Calculated properties

We ran optB88-vdW on the (100) surface of LaSi2NbO8 (I-4m2) (10.3 Å film) and found that its conduction band minimum below the vacuum level is 4.6 eV.
We ran PBEsol on a neutral molybdenum-site vacancy (site 1 of 2) in hexagonal ordered W0.25Mo0.75N (P-6m2) (32-atom supercell) and found that its density of states N(E) averaged over approximately EF ± 0.4 eV is 0.381 states/eV per atom.
We ran PBEsol on a (11-20)-oriented 6R-calcium disilicide surface (5.8 Å slab) and found that its γ_surf is 0.9 J/m2.
When the (110) surface of C (Fd-3m) (20.1 Å film, hydrogen-capped) is calculated with revPBE+D3(BJ), the conduction band minimum below the vacuum level is 1.0 eV.